DFT-PBE run on RuCuAl4 (I422, no. 97), neutral point defect V(Ru), vs. pure elements, 24 atoms/cell (remark: doubtful: it includes the strain energy of another functional's geometry) finished: E_form = 1.97 eV
DFT-PBEsol run on TaNbCo4 (F-43m, no. 216), neutral point defect Co(Nb), vs. pure elements, 24 atoms/cell finished: E_form = 0.71 eV
DFT-PBE run on LiOH, neutral O vacancy in a sheet, 24-atom cell, from the pure elements finished: E_form = 4.13 eV
MACE-MPA-0 (machine-learned potential) run on WCoSi4 (P4/mmm, no. 123), neutral point defect W(i), vs. pure elements, 24 atoms/cell finished: E_form = 0.86 eV
SevenNet-0 (machine-learned potential) run on RuPd2NiGe2 (P-4m2), neutral Ge vacancy, 24-atom cell, from the pure elements finished: E_form = 2.51 eV
DFT-PBE run on Cr2VO4 (Fd-3m, no. 227), neutral point defect v(V), vs. pure elements, 28 atoms/cell (remark: doubtful: it includes the strain energy of another functional's geometry) finished: E_form = -0.02 eV
PBEsol+D3(BJ) run on lithium magnesium nitride (Pnma, no. 62), neutral point defect V(N), vs. pure elements, 24 atoms/cell (remark: doubtful: it includes the strain energy of another functional's geometry) finished: E_form = 4.98 eV
SevenNet-l3i5 (machine-learned potential) run on spinel ZnIn2O4 (Fd-3m), neutral In vacancy, 28-atom cell, from the pure elements finished: E_form = 7.86 eV